Computed values

When intermetallic La8Mg2In (C2/m) is calculated with r²SCAN, the shortest La–Mg distance is 3.35 Å and the shortest La–In distance is 3.39 Å.
We ran r²SCAN on MgFePt2 (P4/mmm) and found that its shortest Fe–Pt distance is 2.63 Å and its shortest Mg–Pt distance is 2.79 Å.
When VNi2Rh6 (C2/m) is calculated with r²SCAN, the shortest V–Rh distance is 2.54 Å, the shortest Ni–Rh distance is 2.57 Å and the dNN(Rh–Rh) is 2.61 Å.
When Ta6NbMo5 (Cmmm) is calculated with r²SCAN, the shortest Ta–Mo distance is 2.76 Å and the shortest Ta–Nb distance is 2.82 Å.
When magnesium manganese oxide (Mg2Mn3O8) (Pmn2_1) is calculated with r2SCAN+U, the shortest Mn–O distance is 1.85 Å and the shortest Mg–O distance is 1.94 Å.
We ran r²SCAN on ordered Hf0.5Zr0.5Al3 (I4mm) and found that its dNN(Al–Al) is 2.82 Å, its shortest Hf–Al distance is 2.82 Å and its shortest Zr–Al distance is 2.82 Å.
When Ni17O32As6 (P2/m) is calculated with r2SCAN+U, the shortest As–O distance is 1.68 Å and the shortest Ni–O distance is 1.98 Å.
We ran r²SCAN on TiRe (Pm-3m) and found that its shortest Ti–Re distance is 2.69 Å.
When LaIr2Zn5 (Immm) is calculated with r²SCAN, the shortest Ir–Zn distance is 2.45 Å and the shortest La–Ir distance is 3.04 Å.
When intermetallic CrPt9Sn2 (P4/mmm) is calculated with r²SCAN, the shortest Cr–Pt distance is 2.76 Å, the dNN(Pt–Pt) is 2.76 Å and the shortest Pt–Sn distance is 2.81 Å.
When Sc4FeCu3 (P4/mmm) is calculated with r²SCAN, the shortest Sc–Fe distance is 2.77 Å and the shortest Sc–Cu distance is 2.79 Å.
We ran r²SCAN on SrHf7O15 (P-1) and found that its shortest Hf–O distance is 1.97 Å and its shortest Sr–O distance is 2.47 Å.
When ordered NiIn0.5Ga2.5 (Immm) is calculated with r²SCAN, the shortest Ni–Ga distance is 2.36 Å and the shortest Ni–In distance is 2.71 Å.
When intermetallic CaYPdAg (F-43m) is calculated with r²SCAN, the shortest Ca–Ag distance is 3.08 Å, the shortest Ca–Pd distance is 3.08 Å and the shortest Y–Pd distance is 3.08 Å.
When intermetallic Zr3Tc2Au (P4/mmm) is calculated with r²SCAN, the shortest Zr–Tc distance is 2.79 Å and the shortest Zr–Au distance is 2.98 Å.
We ran r²SCAN on CaGa2As2 (P2/m) and found that its dNN(Ga–Ga) is 2.41 Å, its shortest Ga–As distance is 2.49 Å and its shortest Ca–As distance is 2.96 Å.
We ran r²SCAN on intermetallic Sr2LaAg3 (Cmmm) and found that its shortest La–Ag distance is 3.19 Å and its shortest Sr–Ag distance is 3.31 Å.
We ran r²SCAN on NaCaVO4 (Cmcm) and found that its shortest V–O distance is 1.70 Å, its shortest Ca–O distance is 2.26 Å and its shortest Na–O distance is 2.33 Å.
When Cu2Al (Cmcm) is calculated with r²SCAN, the shortest Cu–Al distance is 2.52 Å.
We ran r2SCAN+rVV10 on cesium lithium rhodium chloride (Cs2LiRhCl6) (P-3m1) and found that its shortest Rh–Cl distance is 2.36 Å, its shortest Li–Cl distance is 2.51 Å and its shortest Cs–Cl distance is 3.55 Å.
We ran r2SCAN+rVV10 on Rb3Bi2Cl6F3 (P-3m1) and found that its shortest Bi–F distance is 2.37 Å, its shortest Bi–Cl distance is 2.60 Å and its shortest Rb–Cl distance is 3.40 Å.
When NpK2Br2Cl4 (I4/mmm) is calculated with r2SCAN+U, the shortest Np–Cl distance is 2.59 Å, the shortest Np–Br distance is 2.78 Å and the shortest K–Br distance is 3.66 Å.
We ran r²SCAN on platinum bismuth telluride (Pt3Bi2Te2) (C2/m) and found that its shortest Pt–Te distance is 2.70 Å and its shortest Pt–Bi distance is 2.82 Å.
We ran r²SCAN on intermetallic Mg3AgAu4 (P4/mmm) and found that its shortest Mg–Au distance is 2.80 Å and its shortest Ag–Au distance is 2.86 Å.